First-principles data

Compound, Symmetry, Functional, Density of states within about 0.4 eV of the Fermi level [states/eV per atom]
cubic Ca2ScCuO6, Fm-3m, LDA+U, 0.429